| Compound | Space group | Theory | Result |
|---|---|---|---|
| TiVB₄ | P6/mmm | r²SCAN | C11 692 GPa; C12 97.9 GPa; C13 114 GPa; C33 487 GPa; C44 256 GPa |
| KHoW2O8 | C2/c | r²SCAN | C46 -18.0 GPa |
| Pt₂AuB₂ | I4/mmm | r²SCAN | C11 260 GPa; C12 137 GPa; C13 166 GPa; C33 228 GPa; C44 95.8 GPa; C66 69.0 GPa |
| KBCF₆ | P2₁/c | r²SCAN | C44 7.5 GPa; C55 10.5 GPa; C66 3.7 GPa; C15 -5.0 GPa; C25 -2.2 GPa; C35 2.2 GPa |